DFT results

formula, system, functional, remark, vacuum level with the adsorbate relative to that of the adsorbate-free surface [eV]
"NH2- and NH-covered beta-phase Si3N4(0001) (6.0 and 6.0 per nm², respectively)", "intact adsorbed Hf(OiPr)4, adsorbed at a surface density of 0.67 × 10¹⁴ per cm²", r2SCAN on r2SCAN+rVV10 geometries, -, 0.23
"bare Si(100), with buckled dimers (p(2×2))", "reacted BF3 (split into BF2 (on Si) and F (on Si)), coverage 0.85 per nm²", r2SCAN on r2SCAN+rVV10 geometries, other products may be lower, 0.30
amorphous Al2O3 with a surface fluorine density of 7.2 nm⁻², "intact adsorbed SiH2Cl2, adsorbed at a surface density of 0.90 × 10¹⁴ per cm²", r2SCAN on r2SCAN+rVV10 geometries, "one small patch, and a learned potential made the glass; the surface is metastable, as it has a lower form", -0.41
(101)-oriented α-cristobalite SiO2 with a single-silanol surface concentration of 4.9 × 10¹⁴ cm⁻², "adsorbed product of the step O-Ta(NMe2)4* + H2O → O-Ta(NMe2)3(OH)* + HNMe2 (earlier: Ta(NMe2)5 binds at O-H and loses NMe2 as HNMe2), adsorbed at a surface density of 0.61 × 10¹⁴ per cm²", r2SCAN on r2SCAN+rVV10 geometries, the product may have lower forms, -0.84
pristine (-111) facet of m-HfO2, "intact adsorbed Mo(CO)6, adsorbed at a surface density of 0.76 × 10¹⁴ per cm²", r2SCAN on r2SCAN+rVV10 geometries, -, 0.57